Formula  Space group  System  Method  Remark  Result
monoclinic In<sub>2</sub>Ge<sub>2</sub>O<sub>7</sub>  -  -  HSE06 with spin-orbit coupling where it matters, at 300 K  -  HSE06 density-of-states hole mass m<sub>dh</sub> 5.21 m₀
SrMg3SnN4  Cm  -  r2SCAN meta-GGA  -  volumetric mass density 4.38 g/cm³; energy above the convex hull of competing phases 34 meV/atom; crystal binding energy relative to isolated atoms 4.00 eV per atom
ScRu<sub>3</sub>Al<sub>2</sub> intermetallic  P-3m1  gap: HSE06, wavelength: 193, period: 100, width: 30, height: 150  Meep, on PBEsol  -  wire-grid extinction ratio (ER) at λ = 193 nm 17.7 dB; 193 nm transmittance as a wire-grid polarizer 29 %
C14 Laves phase Fe<sub>2</sub>Nb  P6<sub>3</sub>/mmc  -  r2SCAN meta-GGA  -  volumetric mass density 8.28 g/cm³; energy above the convex hull of competing phases 2 meV/atom; crystal binding energy relative to isolated atoms 5.27 eV per atom; total DOS at the Fermi energy 0.89 per eV per atom
Na<sub>2</sub>CuFeO<sub>4</sub> (sodium copper iron oxide)  P2/m  -  HSE06 hybrid DFT  -  computed energy gap 1.78 eV
CsPb<sub>12</sub> intermetallic  I4/mmm  -  r2SCAN meta-GGA  -  ρ(300 K) for 8 nm × 8 nm wire from r2SCAN 106.8 μΩ cm
Ga2As2Te5  P-3m1  -  r2SCAN, from the optical spectrum  -  Drude plasma energy ħω_p 3.97 eV
CaC<sub>2</sub>O<sub>2</sub>N<sub>2</sub>  R3c  wavelength: 1064  at 1064 nm, r2SCAN carried to HSE06's gap by Miller's rule  -  maximum phase-matched d<sub>eff</sub> at 1064 nm 2.75 pm/V; phase-matched second-harmonic figure of merit d_eff²/n³ at a fundamental wavelength of 1064 nm 1.25 pm²/V²; powder d<sub>eff</sub> (λ = 1064 nm) 2.05 pm/V; maximum second-order NLO coefficient d with the second harmonic co-polarized with the 1064 nm pump 2.97 pm/V
Bi(N3)3  P-1  (10-1) surface  r2SCAN+D4  -  surface energy σ 0.31 J m⁻²
LaRh<sub>2</sub>Si<sub>2</sub> (lanthanum rhodium silicide)  I4/mmm  -  r2SCAN meta-GGA  -  logarithmic moment ω<sub>log</sub> of the Eliashberg spectral function at the r2SCAN level 20.0 meV; r2SCAN London penetration depth λ<sub>L</sub> in the clean limit 57 nm; r2SCAN superconducting coherence length in the clean limit 806 nm; r2SCAN superconducting gap anisotropy on the Fermi surface 117 %; r2SCAN-calculated λ × mean-squared phonon energy 278 meV²
cubic V<sub>3</sub>Si  -  (2 2 1) surface plane  DFT (PBEsol)  -  surface energy σ 2.86 J m⁻²
Sr<sub>2</sub>RhCu intermetallic  P6<sub>3</sub>/mmc  -  vdW-DF3-opt2  -  computed energy gap 0.00 eV
CuScSe2  C2/m  -  an optimally tuned hybrid (PBE-based, with a spin-orbit correction)  -  computed difference between the minimum direct gap and the fundamental gap with the optimally tuned hybrid functional 0.07 eV
UNi2Si2  I4/mmm  (102) surface  r2SCAN meta-GGA  -  E<sub>vac</sub> − E<sub>F</sub> 3.69 eV
RuTaO<sub>4</sub> (ruthenium tantalum oxide)  C2/m  spin-paired calculation  r2SCAN meta-GGA  -  formation energy per atom -2.12 eV per atom
ZrNi3Ge2  C2/m  -  r2SCAN meta-GGA  the magnetic order is undecided  maximum local moment m<sub>max</sub> 0.24 μB; saturation magnetization 0.00 T; magnitude of the spin polarisation P at the Fermi energy 0.00 %; lowest energy among non-FM spin configurations, referenced to FM -2 meV per magnetic atom
Y<sub>4</sub>Al<sub>2</sub>O<sub>9</sub> (yttrium aluminum oxide)  P2<sub>1</sub>/c  (2 0 -1) surface plane  r2SCAN meta-GGA  -  surface energy σ 1.34 J m⁻²
HfTaB2  Amm2  -  r2SCAN, from the optical spectrum  -  Drude plasma energy ħω_p 5.09 eV
β-MnB  -  -  r2SCAN+DMFT at 600 K with a fixed double counting  -  sensitivity of the electrical resistivity to a factor-of-ten decrease in the assumed scattering rate 14 %; κ<sub>e</sub> (DMFT, 600 K) 14.62 W/m·K
Sc4Pt3Ga  Im-3m  -  r2SCAN meta-GGA  -  incompressibility 134 GPa
PaVO<sub>5</sub> (protactinium vanadium oxide)  Pbcm  (1 0 0) surface plane  r2SCAN meta-GGA  -  surface energy σ 0.83 J m⁻²
LiGeSbSe<sub>3</sub>  P3m1  -  r2SCAN+rVV10  -  shear modulus 25 GPa; elastic modulus 64 GPa
SrPdTl2  Cmcm  -  G₀W₀@r2SCAN  -  hot-electron lifetime at 2 eV (G0W0) 8.5 fs; G₀W₀ IMFP for 2 eV electrons 4.8 nm; G₀W₀ IMFP for 5 eV electrons 0.8 nm; G0W0 hole lifetime at 2 eV 9.4 fs; hole λ<sub>inel</sub> (2 eV, G₀W₀) 2.4 nm
Mg3Al2Se6  R-3m  -  r2SCAN meta-GGA  -  r2SCAN-calculated ε<sub>inf</sub> 5.44